Computed values

## Co4Al3Ge in Pmmm, -3% uniaxial strain along [001], other dimensions held
r2SCAN results
net magnetic moment: 0.21 μB/atom

## Mo-Al compound Mo<sub>6</sub>Al<sub>7</sub> in R-3m, uniaxial [0001] strain of +2%
PET-OMAD-S (machine-learned potential) results
volume: 14.7 Å³/atom

## Co-Pt-Ni-Ag compound CoPtNi<sub>2</sub>Ag<sub>4</sub> in I4mm
r2SCAN results
elastic constant C44: 58.59 GPa
largest spin moment on one atom: 2.238 μB

## Ag<sub>4</sub>Cu<sub>2</sub>Sn<sub>2</sub>SOTe<sub>6</sub> in Cm
MACE-MPA-0 (machine-learned potential) results
formation energy: -0.22 eV/atom